Simulation summary

## NbC/(AlN)_14/GaN stack (ε = −2.4%, In in channel plane 4)
GGA-PBEsol results
remark: planes in order from the GaN
two-dimensional carrier density n$_{2D}$: 25.3 10¹²/cm²
mean value of the barrier height: 2.08 eV
minimum buckling height of the nitride planes: 0.60 Å
depth of the confined electron gas: 7.87 Å
subband splitting energy: 1.17 eV

## TiN/(AlN)_9/GaN at ε = −1.5% with In in layer 2 of the channel
GGA-PBEsol results
remark: planes in order from the GaN
two-dimensional carrier density n$_{2D}$: 18.3 10¹²/cm²
mean value of the barrier height: 1.89 eV
minimum buckling height of the nitride planes: 0.59 Å
depth of the confined electron gas: 3.62 Å
subband splitting energy: 0.973 eV

## TiC on nitride planes Al·Al·Al·Al·Al·Al·Al·Al·Al·Al·Al·Al on GaN at −1% strain, In in channel plane 3
LDA results
remark: planes in order from the GaN
two-dimensional carrier density n$_{2D}$: 18.1 10¹²/cm²
mean value of the barrier height: 2.35 eV
minimum buckling height of the nitride planes: 0.56 Å
depth of the confined electron gas: 5.54 Å
subband splitting energy: 1.06 eV

## Zr on nitride planes Al·Al·Al·Al·Al·Ga·Ga·Ga·Ga·Ga on GaN at +0.5% strain, In in channel plane 4
LDA results
remark: planes in order from the GaN
two-dimensional carrier density n$_{2D}$: 16.6 10¹²/cm²
mean value of the barrier height: 1.28 eV
minimum buckling height of the nitride planes: 0.54 Å
depth of the confined electron gas: 7.47 Å
subband splitting energy: 0.963 eV

## −2%-strained GaN channel containing indium in plane 3, under an 11 ML aluminum nitride barrier capped with HfN
GGA-PBEsol results
remark: planes in order from the GaN
two-dimensional carrier density n$_{2D}$: 36.0 10¹²/cm²
mean value of the barrier height: 1.51 eV
minimum buckling height of the nitride planes: 0.59 Å
depth of the confined electron gas: 5.63 Å
subband splitting energy: 1.18 eV

## −2%-strained GaN heterostructure with five AlN and then three GaN monolayers, a top layer of MoN and indium in plane 2 of the channel
LDA results
remark: planes in order from the GaN
two-dimensional carrier density n$_{2D}$: 11.9 10¹²/cm²
mean value of the barrier height: 1.61 eV
minimum buckling height of the nitride planes: 0.58 Å
depth of the confined electron gas: 3.51 Å
subband splitting energy: 1.04 eV

## NbN on nitride planes Al·Al·Al·Al·Al·Al·Al·Al·Al·In on GaN at +0.1% strain, In in channel plane 5
GGA-PBEsol results
remark: planes in order from the GaN
two-dimensional carrier density n$_{2D}$: 18.4 10¹²/cm²
mean value of the barrier height: 1.88 eV
minimum buckling height of the nitride planes: 0.56 Å
depth of the confined electron gas: 9.63 Å
subband splitting energy: 0.862 eV

## TaC/(AlN)_8/GaN stack at +0% strain with In in atomic layer 6 of the channel
PBE results
remark: planes in order from the GaN
two-dimensional carrier density n$_{2D}$: 8.37 10¹²/cm²
mean value of the barrier height: 2.05 eV
minimum buckling height of the nitride planes: 0.58 Å
depth of the confined electron gas: 12.4 Å
subband splitting energy: 0.775 eV

## Sc on nitride planes Al·Al·Al·Ga·Al·Ga·Al·Ga·Al·Ga·Al·Ga·Al on GaN at +0% strain, In in channel plane 6
LDA results
remark: planes in order from the GaN
two-dimensional carrier density n$_{2D}$: 24.2 10¹²/cm²
mean value of the barrier height: 0.891 eV
minimum buckling height of the nitride planes: 0.54 Å
depth of the confined electron gas: 11.3 Å
subband splitting energy: 0.662 eV